monoclinic Y2O3 [C2/m] by HSE06 => calculated bandgap energy 5.61 eV [experimental value: Y2O3 (Ia-3): band gap = 5.6 eV (approximate value)]
K2Mn2Si3O9 [Pc] by HSE06 => calculated bandgap energy 3.91 eV